Calculated properties

Formula & Space group & Case & Method & Remark & Calculated band gap E$_{g}$ [eV] & lab value \\
\hline
TiW$_{2}$(001) slab & I4/mmm, tetragonal & 9.5 Å film & HSE12s & - & 0.00 & - \\
Hf$_{2}$Ta$_{3}$Sb$_{4}$ & Cm, monoclinic & - & MS1 & - & 0.00 & - \\
Pb$_{4}$CdTe$_{5}$(100) slab & C2/m, monoclinic & 7.7 Å film & HSE & - & 0.93 & - \\
CaCuAl & I4/mmm, tetragonal & - & HSE & - & 0.00 & - \\
AcCuF6 & R-3m & - & GGA-PBEsol & - & 0.54 & - \\
Cr$_{4}$Ru$_{8}$BeSn$_{3}$ & Pm$\bar{3}$m, cubic & - & r²SCAN & not the ground state & 0.00 & - \\
GaAl$_{2}$As$_{3}$(100) slab & Cmc2$_{1}$, orthorhombic & 12.0 Å film & HSE & - & 2.00 & - \\
Co$_{4}$PtNi$_{2}$ & Cm, monoclinic & - & r²SCAN & - & 0.00 & - \\
InSn(11$\bar{2}$0) slab & P$\bar{6}$m2, hexagonal & 9.7 Å film & HSE12 & - & 0.00 & bulk InSn (phase not stated): band gap 0 eV (a metal, no gap) \\
Ru$_{2}$CoNi(11$\bar{2}$0) slab & P$\bar{6}$m2, hexagonal & 7.8 Å film & LDA & - & 0.00 & - \\
ordered TiTa$_{0.5}$Nb$_{1.5}$(100) slab & P$\bar{1}$, triclinic & 10.4 Å film & vdW-DF-cx & - & 0.00 & - \\
BaSr4O5 & C2/m & (010) surface, 3.7 Å film & HSE & - & 2.94 & - \\
W$_{2}$TiSiC$_{4}$ & P3m1, trigonal & - & optB86b-vdW & - & 0.00 & - \\
SrNi$_{2}$ZnF$_{8}$(010) slab & Cmmm, orthorhombic & 10.5 Å film & HSEsol & - & 5.10 & - \\
Sc$_{4}$Pd$_{2}$AuGa(10$\bar{1}$0) slab & R$\bar{3}$m, rhombohedral & 5.4 Å film & HSE & - & 0.00 & - \\
TiSn$_{4}$S$_{5}$Se$_{5}$ & Cm, monoclinic & isolated sheet, 1 layer & HSE06+D3(BJ) & - & 0.99 & - \\
FeRhNi$_{2}$ & I4/mmm, tetragonal & - & HSE12s & - & 0.00 & - \\
Fe$_{3}$N$_{2}$(001) slab & Pnma, orthorhombic & 5.5 Å film & HSE & - & 0.00 & - \\
MnNi$_{4}$Ge(100) slab & C2/m, monoclinic & 15.0 Å film & HSEsol & - & 0.00 & - \\
ordered Zr$_{0.5}$Ti$_{0.5}$As & P6$_{3}$mc, hexagonal & - & HSE & - & 0.00 & - \\
TiCo$_{3}$Al$_{2}$ & P4/mmm, tetragonal & - & OFR2 & - & 0.00 & - \\
VNi5As & P4/mmm & - & HSE & - & 0.00 & - \\
CuGe$_{2}$As$_{3}$ & Imm2, orthorhombic & - & r2SCAN+SOC & - & 0.00 & - \\
VRhSb & F-43m & - & PBEsol+DMFT & - & 0.00 & - \\